DFT results

## monoclinic Ag₃SeS [C2/m]
r2SCAN results
absorption cross section per unit volume of a small sphere in water from 400 to 700 nm: 10 μm²/μm³
absorption cross section per unit volume of a small sphere in water from 700 to 1350 nm: 8.9 μm²/μm³

## rhombohedral Hf₂Au₂Zn₁₅ [R-3m]
r2SCAN results
absorption cross section per unit volume of a small sphere in water from 400 to 700 nm: 11 μm²/μm³
absorption cross section per unit volume of a small sphere in water from 700 to 1350 nm: 5.1 μm²/μm³

## cubic Fe₂HfSn [Fm-3m]
r2SCAN results
absorption cross section per unit volume of a small sphere in water from 400 to 700 nm: 13 μm²/μm³
absorption cross section per unit volume of a small sphere in water from 700 to 1350 nm: 5.4 μm²/μm³

## orthorhombic Nb₃CuC [Cmcm]
r2SCAN results
absorption cross section per unit volume of a small sphere in water from 400 to 700 nm: 14 μm²/μm³
absorption cross section per unit volume of a small sphere in water from 700 to 1350 nm: 4.2 μm²/μm³